the reaction SiF2CH3* → SiFCH3* + F* on Ru(0001) was studied in optB88-vdW//rev-vdW-DF2 (remark: the same calculation in rev-vdW-DF2 missed its lab check), where its activation energy (Ea) relative to the adsorbed reactant state equals 1.04 eV.